DFT results

NiPtF<sub>2</sub> [R-3m] by r2SCAN+U+rVV10 -> magnetisation 0.51 T, spin polarisation at Fermi level -62 %